Q: What does PBEsol give for the (001) facet of CdO (cadmium oxide) (No. 136) (7.2 Å slab)?
A: The conduction band minimum below the vacuum level is 5.3 eV.

In the lab, TiO2 (phase not stated) shows an electron affinity of 4.8 eV (single crystal, (110) face, derived from measured work function minus bulk Fermi level depth, UPS and conductivity).
Task: estimate the RPBE result for the (110) facet of titanium dioxide(B) (No. 12) (3.6 Å slab).
Answer: conduction band minimum below the vacuum level 4.0 eV

Q: What does LDA give for a (11-20) film of GaAlN2 (about 8 Å thick)?
A: The conduction band minimum below the vacuum level is 3.8 eV.

Experiment gives MgO (Fm-3m) an electron affinity of 1 eV.
Task: estimate the PBEsol result for the (11-20) surface of wurtzite MgO (P63mc) (9.9 Å film).
Answer: conduction band minimum below the vacuum level 2.6 eV